GeO2 (Pa-3), at 3 GPa / DFT (PBEsol) (remark: without LO-TO splitting) / maximum zone-center phonon frequency (no LO-TO splitting) 697 1/cm [measured: GeO2 (rutile, P42/mnm) at ambient pressure: highest zone-centre phonon 870 cm⁻¹ (B2g Raman)]
ordered Zr0.25Hf0.75Si (Pm) / DFT-LDA / density of states within about 0.2 eV of the Fermi energy 0.246 states/eV per atom
TaNbO5 (C2/m), at 2 GPa / DFT (PBEsol) / mean atomic volume 13.7 Å³ per atom
Nb2Ru9Ta (Cmmm), -0.8% biaxial strain parallel to (100) / r2SCAN meta-GGA / lattice constant a 5.511 Å / lattice parameter b 16.31 Å / lattice parameter c 3.846 Å / crystal density 12.26 g cm⁻³ / mean nearest-neighbour distance 2.717 Å / minimum first-shell coordination distance d_min of Nb 2.716 Å
Fe4Mn (R-3m), at 4.5 GPa / DFT (PBE) / mean atomic volume 10.4 Å³ per atom
AlLu2O6Sc (P4/mmm) / DFT (PBE) / crystal density 7.558 g cm⁻³ / mean nearest-neighbour distance 2.031 Å / lattice constant a 3.867 Å / lattice parameter c 7.607 Å / ⟨d⟩ from the Lu site to its 12 NNs 2.720 Å
GeNi3Si2Ta3 (P-62m), at 12 GPa / DFT (PBEsol) / density of states within about 0.2 eV of the Fermi energy 0.736 states/eV per atom
GeS, isolated sheet, in-plane strain: +3%, biaxial / rSCAN (remark: doubtful: it relaxed to a cell whose proportions differ from the given one's by over 8%) / wavenumber of the lowest-lying optical phonon at the Brillouin zone centre (negative if imaginary) 97.26 1/cm
LiSbTe2 (R-3m) / HSE06@PBE / calculated energy gap 1.04 eV
CrMo2N4V (P-3m1), -3.6% biaxial strain in (0001), no Poisson relaxation / SevenNet-0 (machine-learned potential) / total energy per atom referenced to zero strain 72.37 meV/atom / half-trace of the in-plane stress tensor (compression negative) -37.07 GPa
PtCoPd (P3m1) / SevenNet-0 (machine-learned potential) / G_VRH 65.83 GPa / aggregate Young's modulus Y (VRH) 174.2 GPa / single-crystal elastic constant C11 311.0 GPa / single-crystal elastic constant C12 138.7 GPa / single-crystal elastic constant C13 77.12 GPa / single-crystal elastic constant C33 279.6 GPa
Co4Fe3Ni2Si3 (P-3m1), -2% biaxial strain parallel to (0001) / MACE-MPA-0 (machine-learned potential) / total energy per atom referenced to zero strain 12.77 meV/atom / half-trace of the in-plane stress tensor (compression negative) -9.456 GPa
BiHf2KO6 (I-42m) / r2SCAN meta-GGA / lattice constant a 5.693 Å / lattice parameter c 8.330 Å / crystal density 8.624 g cm⁻³ / mean nearest-neighbour distance 2.183 Å
CF2Sc2 (P-3m1) / SevenNet-l3i5 (machine-learned potential) / mean atomic volume 13.6 Å³ per atom
NbReS4, isolated sheet / r2SCAN meta-GGA / electron affinity (EA) 4.63 eV
MgO6ReSr2 (Fm-3m) / DFT (PBE) / formation energy -2.46 eV atom⁻¹